First-principles data

We ran r²SCAN on HfClF$_{3}$ (I4mm) and found that its net spin moment is 0.00 μB per atom.
We ran r²SCAN on Pt3Hg (I4/mmm) and found that its net spin moment is 0.00 μB per atom.
We ran r²SCAN on Zr$_{3}$Rh$_{2}$IrSn$_{3}$ (P$\bar{6}$2m) and found that its net spin moment is 0.00 μB per atom.
We ran r²SCAN on silicon (I$\bar{4}$2d) and found that its net spin moment is 0.00 μB per atom.
When MoCrCo$_{2}$B$_{6}$ (Amm2) is calculated with PBE, the net spin moment is 0.00 μB per atom.
When Au3In(CN)6 (P-31m) is calculated with r²SCANh, the net spin moment is 0.00 μB per atom.
We ran r²SCAN+U on NaNiF$_{4}$ (C2) and found that its net spin moment is 0.00 μB per atom.
We ran PBE on Ta$_{5}$RhB$_{4}$ (P4/mnc) and found that its net spin moment is 0.00 μB per atom.
We ran r²SCAN on Si3P2H6 (I213) and found that its net spin moment is 0.00 μB per atom.
When MgMn3As2 (P-62m) is calculated with r²SCAN (remark: the magnetic order is undecided), the net spin moment is 0.49 μB per atom.
When Li$_{2}$B$_{2}$S$_{5}$ (Cmcm) is calculated with r²SCAN, the net spin moment is 0.00 μB per atom.
When K2SnSe3 (P-1) is calculated with r²SCAN, the net spin moment is 0.00 μB per atom.